DFT results

When K3AgAu3 (Cmcm) is calculated with r²SCAN+rVV10, the volume is 28.4 Å³/atom. We ran r²SCAN+rVV10 on WSeS (R3m) and found that its magnetic moment is 0.00 μB/atom. When Ta5Mo4B2 (Cmmm) (spin-orbit: if heavy) is calculated with the Boltzmann equation for a metal (r²SCAN, scaled by Ziman's formula, with PBEsol's spin-orbit correction), the phonon-limited resistivity at 77 K by Ziman's formula in r2SCAN, with any correction for spin-orbit coupling is 1.18 μΩ cm. We ran Meep, on r²SCAN with the gap of HSE06 on Sr2La3Nb3O14 (C2) and found that its wire-grid extinction ratio at 193 nm is 44.8 dB. When Ca2Te5Cl2 (Cmcm) is calculated with rev-vdW-DF2, the volume is 29.2 Å³/atom. We ran r2SCAN meta-GGA on the (11-20) surface plane of LiSn4 (P-6m2) and found that its surface energy is 0.36 J/m2. We ran r²SCAN+U on CdV2O4 (I4_1/a) and found that its bulk modulus is 174 GPa. We ran Boltzmann equation in PET-MAD, on a structure that the potential relaxed and DFT didn't on ordered Mg0.25Hg0.75Te (P-43m) (temperature: 300) and found that its mean lattice thermal conductivity at 300 K by the Boltzmann equation in a learned potential is 0.95 W/(m K), its lattice thermal conductivity in its best direction at 300 K by the Boltzmann equation in a learned potential is 0.95 W/(m K), its lattice thermal conductivity in its worst direction at 300 K by the Boltzmann equation in a learned potential is 0.95 W/(m K), its ratio of the best direction's lattice thermal conductivity to the worst's at 300 K by the Boltzmann equation in a learned potential is 1.00, its mean lattice thermal conductivity with one isotope of each element at 300 K by the Boltzmann equation in a learned potential is 0.96 W/(m K) and its mean width of the phonons, as a share of their frequency, at 300 K by the Boltzmann equation in a learned potential is 6.59 %.